Calculated properties

RPBE//rev-vdW-DF2 run on CO adsorbed on Pt(111), simulation cell of 1.29 nm² in the surface plane finished: mean adsorption energy per adsorbate (negative if bound) (13.2 per nm²) = -0.62 eV, mean adsorption energy per adsorbate (negative if bound) (14.8 per nm²) = -0.44 eV